{"formula": "In6GaAlN8", "sg": "P3m1", "case": "+1.2% biaxial strain in the (0001) plane", "xc": "r²SCAN", "electron effective mass [m_e]": 0.08}